{"formula": "gas-phase reaction Si(OMe)3(SH) → Si(OMe)3 + SH", "xc": "PBE0-D3(BJ)", "interatomic distance from silicon to the sulfur atom of the leaving ligand in the reactant [Å]": 2.126, "sum of Wiberg-Mayer bond orders to the leaving ligand": 0.92, "relaxed force constant of the bond that breaks [N/m]": 246, "total Bader charge of the departing ligand in the reactant complex [e]": -0.71, "vertical electronic dissociation energy (unrelaxed fragments) [kJ/mol]": 411}